PbSi2Ge3 (space group I-4m2), (100) surface, 4.1 Å film; PBE; mean distance to the nearest neighbour: 2.552 Å; distance between the film's outermost nuclei: 3.488 Å; shortest distance between two atoms: 2.408 Å
Si7Ge (space group Cm), neutral Si-on-Ge antisite, 32-atom cell; r2SCAN; mean outward shift of the defect site's first shell of neighbours: -0.030 Å; largest shift of a host atom: 0.038 Å
B2 LiMg (space group Pm-3m); PBEsol (remark: doubtful); volume: 19.9 Å³ per atom
SnIn3 (space group I4/mmm, #139); r2SCAN; volume: 26.6 Å³ per atom
PdSi (space group P4/nmm, #129), (001) surface plane, 15.1 Å film; SevenNet-0 (machine-learned potential); surface energy: 1.14 J/m²
PtSSe (space group P21/m, #11), neutral Pt-site vacancy (VPt), 24-atom cell; r²SCAN+rVV10 (remark: doubtful: the average over energy may be far from the value at the Fermi level itself, and can even change the other way); density of states within about 0.4 eV of the Fermi level: 0.285 states/eV per atom
BiSbSeTe2 (space group R3m, #160); PBE+D3(BJ) (remark: without LO-TO splitting); highest zone-center phonon frequency: 165 cm⁻¹
ZrCoNiSi2 (space group I-4m2), (100) surface, 7.4 Å film; MACE-MPA-0 (machine-learned potential); surface energy: 2.10 J/m²
CuPt-ordered Ga2PAs (space group R3m, #160), (11-20) surface plane, 7.8 Å film; LDA; surface energy: 0.87 J/m²
SnGe9Si2 (space group P3m1, #156), neutral Ge-on-Si antisite (GeSi) (site 1 of 2), 36-atom cell, from the pure elements; PBEsol; formation energy: -0.08 eV
MoTiC (space group P3m1, #156), (11-20) surface plane, 6.0 Å film; PBE; work function: 3.43 eV
SiO2 (space group P1, #1); PBE; lattice constant a: 4.963 Å; lattice constant b: 7.145 Å; lattice constant c: 7.148 Å